formula & symmetry & case & theory & result \\
\hline
ScInGa2O6 & P-3m1 & - & hybrid DFT (HSE06) & calculated band gap 3.81 eV \\
3R-GaSe & - & +2.4% biaxial strain in the (0001) plane, other dimensions held & r2SCAN+D3(BJ) & average nearest-neighbour interatomic distance 2.462 angstrom; shortest Ga–neighbor distance in the first coordination shell 2.438 angstrom; longest center-to-vertex distance in the Ga coordination polyhedron 2.485 angstrom \\